DFT results

We ran optPBE-vdW on the hafnium platinum silicide Hf2PtSi3 (space group Fmmm) and found that its density of states N(E) averaged over approximately EF ± 0.4 eV is 0.339 states/eV per atom. When a Li substitutional on Pd (Li_Pd) (next to 7 Mg, 6 Pd and 1 Sn) in Mg5Pd6Sn intermetallic (space group P2/m) (1/12 substitution) is calculated with r²SCAN+D3(BJ)+SOC, the density of states N(E) averaged over approximately EF ± 0.4 eV is 0.352 states/eV per atom. We ran PBEsol on DyTl3 (space group Pm-3m) and found that its density of states N(E) averaged over approximately EF ± 0.4 eV is 1.452 states/eV per atom and its largest local magnetic moment (spin contribution) is 4.606 μ_B. When a Zn substitutional on Mn (Zn_Mn) in AlB2-type MnB2 (1/8 substitution) is calculated with LDA, the density of states N(E) averaged over approximately EF ± 0.4 eV is 0.265 states/eV per atom, the electron spin polarization in an energy window around EF is 10.75 %, the cell spin magnetic moment is 4.008 μ_B and the largest local magnetic moment (spin contribution) is 2.943 μ_B. We ran PBEsol on a neutral Ca-on-Mg antisite (site 3 of 3) in CaMg5Sc4 (space group P4/mmm) (40-atom cell) and found that its density of states N(E) averaged over approximately EF ± 0.4 eV is 1.089 states/eV per atom. When the palladium nickel germanide Pd3Ni5Ge4 (space group Pm) is calculated with PBEsol, the density of states N(E) averaged over approximately EF ± 0.4 eV is 0.498 states/eV per atom. We ran r2SCAN on a neutral Pt vacancy (V_Pt) (4-fold site) in platinum palladium silicide PtPdSi (space group Cm) (27-site supercell) and found that its density of states N(E) averaged over approximately EF ± 0.4 eV is 0.201 states/eV per atom. When AuIn2 (space group Fm-3m) is calculated with r²SCAN-L, the density of states N(E) averaged over approximately EF ± 0.4 eV is 0.326 states/eV per atom. We ran HISS+SOC on Ti3Nb3GeSi2 (space group P-62m) and found that its density of states N(E) averaged over approximately EF ± 0.4 eV is 0.487 states/eV per atom. When Zr2ScRhCu2Al3 (space group Amm2) is calculated with r2SCAN (remark: doubtful: the average over energy may be far from the value at the Fermi level itself, and can even change the other way), the density of states N(E) averaged over approximately EF ± 0.4 eV is 0.720 states/eV per atom. When a neutral N vacancy (Vac_N) (site 2 of 5) in Zr5V2C2N5 (space group P1) (28-site supercell) is calculated with r²SCAN+rVV10 (remark: doubtful: the cells may differ in a second way, such as a distortion that only some of them made, so their differences needn't come from the stated change), the density of states N(E) averaged over approximately EF ± 0.4 eV is 0.375 states/eV per atom. When Cu substituting for Ni in ZrNiSi (space group P4/nmm) (1 in 8) is calculated with HSE06, the density of states N(E) averaged over approximately EF ± 0.4 eV is 0.370 states/eV per atom.